Calculated properties

Within r2SCAN+U, orthorhombic lithium copper vanadate is found to have a bulk elastic modulus of 103 GPa. Ba3Pb4Ge2 (space group P-3m1, trigonal) was studied in r²SCAN, where its bulk elastic modulus equals 36 GPa. antiperovskite Ca3SnO (space group Pm-3m) was studied in r2SCAN+rVV10, where its bulk elastic modulus equals 62 GPa. TcMn2B (space group I-4, tetragonal) was studied in r²SCAN, where its bulk elastic modulus equals 158 GPa. rock-salt titanium(III) nitride (space group Fm-3m, cubic) was studied in r²SCAN, where its bulk elastic modulus equals 298 GPa. As measured, it has a bulk modulus of 292 GPa. Within r²SCAN, MgTa2O4 (space group Pnnm, orthorhombic) is found to have a bulk elastic modulus of 187 GPa. Within r²SCAN, La3Hf2N5 (space group I4/mmm, tetragonal) is found to have a bulk elastic modulus of 136 GPa. LaY2H6 (space group Immm) was studied in r²SCAN, where its bulk elastic modulus equals 77 GPa. Ge2ON2 (space group C2/c) was studied in r²SCAN, where its bulk elastic modulus equals 58 GPa. Within r2SCAN+U, LiCu4AlO8 (space group F-43m, cubic) is found to have a bulk elastic modulus of 166 GPa. Within r²SCAN, Mn4CuGa (space group P4/mmm, tetragonal) is found to have a bulk elastic modulus of 96 GPa. Within r²SCAN, CrBe3 (space group Pm-3m, cubic) is found to have a bulk elastic modulus of 167 GPa. Nb3Fe10Ga7 (space group Immm, orthorhombic) was studied in r²SCAN, where its bulk elastic modulus equals 138 GPa. Within r²SCAN, Ba4ScCrRu2O12 (space group P4/mmm, tetragonal) is found to have a bulk elastic modulus of 164 GPa. Within r2SCAN+rVV10, Sr5GeSb2 (space group Pnma, orthorhombic) is found to have a bulk elastic modulus of 30 GPa. NaSrAuHgAs2 (space group P3m1) was studied in r2SCAN+rVV10, where its bulk elastic modulus equals 51 GPa. Within r²SCAN, calcium metagermanate garnet is found to have a bulk elastic modulus of 129 GPa. In experiments on it, the bulk modulus is 124 GPa (garnet). Within r²SCAN, MgZn3O4 (space group I4/mmm, tetragonal) is found to have a bulk elastic modulus of 186 GPa. Within r2SCAN+U, diiron trioxide (Fe2O3) (space group Cmc21, orthorhombic) is found to have a bulk elastic modulus of 58 GPa. In experiments on Fe2O3 (hematite, R-3c), the bulk modulus is 206.6 GPa (298 K, adiabatic). Within r²SCAN, strontium scandate (SrSc2O4) (space group Cmcm, orthorhombic) is found to have a bulk elastic modulus of 155 GPa. TiTaFe4Ge2 (space group P4/mmm, tetragonal) was studied in r²SCAN, where its bulk elastic modulus equals 149 GPa. Within r²SCAN, Ca2PtHgAs2 (space group Pmmn, orthorhombic) is found to have a bulk elastic modulus of 56 GPa. HfOSe (space group P213) was studied in r2SCAN+rVV10, where its bulk elastic modulus equals 145 GPa. L21 Co2TiSn was studied in r²SCAN, where its bulk elastic modulus equals 172 GPa.